{"formula": "cubic diamond (carbon)", "case": "substitutional Na (NaC), charge -2, spin 1/2, about C3v symmetry, nucleus: C with 4 C at 1.52 to 1.55 Å, 2.23 Å from the atom with the most spin, mean of 3 alike", "xc": "DFT-HSE06", "isotropic ¹³C hyperfine coupling constant [MHz]": 44.9, "¹³C anisotropic hyperfine parameter b (A∥ = a + 2b) [MHz]": 4.59, "spin density integrated over the atom's Voronoi cell [electrons]": 0.039, "local s-channel spin population (PAW-sphere projection) [electrons]": 0.006, "l = 1 component of the spin population in the atom's PAW sphere [electrons]": 0.021}